When vacancy-mediated migration of Ru in zirconium disilicide in Cmcm, No. 63 (replacing Zr, paired with a vacancy on the Zr sublattice, axis lengths c < a < b) is calculated with optB86b-vdW on r2SCAN geometries (remark: not checked against measurements), the solute–vacancy binding energy (positive = attractive) is 0.08 eV.
When vacancy-mediated migration of Pt in dimolybdenum carbide in Pbcn, No. 60 (substituting for Mo, with an Mo vacancy partner, cell setting a < c < b) is calculated with RPBE on r2SCAN geometries (remark: not checked against measurements), the solute–vacancy binding energy (positive = attractive) is 0.47 eV.
When Rh migration by the vacancy mechanism in OsAl in Pm-3m (on Os's site, paired with a vacancy of Os) is calculated with RPBE on r2SCAN geometries (remark: not checked against measurements), the solute–vacancy binding energy (positive = attractive) is 0.12 eV.
When vacancy-mediated migration of Pd in Ti2AlN in P6_3/mmc, No. 194 (occupying the Al lattice site, associated with a missing Al atom) is calculated with r2SCAN (remark: not checked against measurements), the solute–vacancy binding energy (positive = attractive) is 0.01 eV.
When vacancy-mediated migration of Mo in rhodium aluminide in Pm-3m, No. 221 (occupying the Rh lattice site, associated with a missing Rh atom) is calculated with optB86b-vdW on r2SCAN geometries (remark: not checked against measurements), the solute–vacancy binding energy (positive = attractive) is -0.06 eV.
We ran optB86b-vdW on r2SCAN geometries on vacancy-mediated migration of Os in tantalum monocarbide in Fm-3m, No. 225 (occupying the C lattice site, associated with a missing C atom) (remark: not checked against measurements) and found that its solute–vacancy binding energy (positive = attractive) is 0.12 eV.
When Ge migration by the vacancy mechanism in IrAl in Pm-3m (on Al's site, paired with a vacancy of Al) is calculated with r2SCAN (remark: not checked against measurements; the ideal crystal is unstable in this method), the solute–vacancy binding energy (positive = attractive) is 0.47 eV.
We ran RPBE on r2SCAN geometries on vacancy-mediated migration of Mo in Ru2Al3 in I4/mmm, No. 139 (occupying the Ru lattice site, associated with a missing Ru atom) (remark: not checked against measurements) and found that its solute–vacancy binding energy (positive = attractive) is 0.25 eV.
When vacancy-mediated migration of Zn in tantalum mononitride in P-6m2, No. 187 (occupying the N lattice site, associated with a missing N atom) is calculated with r2SCAN (remark: not checked against measurements; may not be converged with the cell's size), the solute–vacancy binding energy (positive = attractive) is 0.91 eV.
When vacancy-mediated migration of In in tungsten semicarbide in P-31m, No. 162 (occupying the W lattice site, associated with a missing W atom) is calculated with PBEsol on r2SCAN geometries (remark: not checked against measurements; the host rearranges differently round the pair and the lone vacancy), the solute–vacancy binding energy (positive = attractive) is 0.86 eV.
When Ga migration by the vacancy mechanism in TaSi2 in P6222 (on Si's site, paired with a vacancy of Si) is calculated with r2SCAN (remark: not checked against measurements), the solute–vacancy binding energy (positive = attractive) is 0.00 eV.
We ran RPBE on r2SCAN geometries on vacancy-mediated migration of Ag in niobium diboride in P6/mmm, No. 191 (occupying the Nb lattice site, associated with a missing Nb atom) (remark: not checked against measurements) and found that its solute–vacancy binding energy (positive = attractive) is 0.06 eV.
When vacancy-mediated migration of Zn in niobium mononitride in P-6m2, No. 187 (occupying the Nb lattice site, associated with a missing Nb atom) is calculated with RPBE on r2SCAN geometries (remark: not checked against measurements), the solute–vacancy binding energy (positive = attractive) is 0.55 eV.
We ran RPBE on r2SCAN geometries on vacancy-mediated migration of Ca in ScAl in Pm-3m, No. 221 (initial configuration Ca on Al site plus V(Al), ground-state pair has Ca shifted to the Sc site) (remark: not checked against measurements; the host rearranges differently round the pair and the lone vacancy) and found that its solute–vacancy binding energy (positive = attractive) is 0.36 eV.
We ran r2SCAN on vacancy-mediated migration of In in vanadium aluminum carbide in P6_3/mmc, No. 194 (occupying the Al lattice site, associated with a missing Al atom) (remark: not checked against measurements) and found that its solute–vacancy binding energy (positive = attractive) is 0.19 eV.
When vacancy-mediated migration of vanadium in nickel monoaluminide in Pm-3m, No. 221 (occupying the Al lattice site, associated with a missing Al atom) is calculated with optB86b-vdW on r2SCAN geometries (remark: not checked against measurements; in the lowest pair an atom of Ni has filled the Al vacancy and left its own site empty), the solute–vacancy binding energy (positive = attractive) is 0.14 eV.